Computed values

[HISS] MgRuGa (I4mm): DOS near EF (about ±0.2 eV) = 0.254 states/eV per atom, average Fermi velocity = 7.416 10⁵ m/s, VRH shear modulus G = 69.63 GPa, Hill Young's modulus EH = 166.2 GPa, elastic tensor component C11 = 226.0 GPa, elastic tensor component C12 = 86.88 GPa
[PBEsol] Ag2Zn3 (R-3m): volume per atom = 14.9 A^3/atom
[B3LYP] Bi₄Al₃GaO₁₂ (P-1): theoretical minimum direct band gap = 4.385 eV
[PBEsol] ZrRuNiMg (F-43m): bulk modulus = 150 GPa
[PBEsol] TiGe (P2₁3): volume per atom = 15.9 A^3/atom
[optB88-vdW] Mo₄GeC₂Sb (P-6m2): heat of formation = -0.02 eV/atom
[MACE-MPA-0 (machine-learned potential)] YZrP₂ (P4/mmm): elastic tensor component C44 = 59.06 GPa, Poisson's ratio from the Hill-averaged bulk and shear moduli = 0.217, polycrystalline P-wave velocity = 6.567 km/s, polycrystalline transverse sound velocity = 3.948 km/s, Debye temperature (elastic) = 476.0 K
[PBEsol] Ag₄Ge₂Te₅S (Cm): volume per atom = 28.6 A^3/atom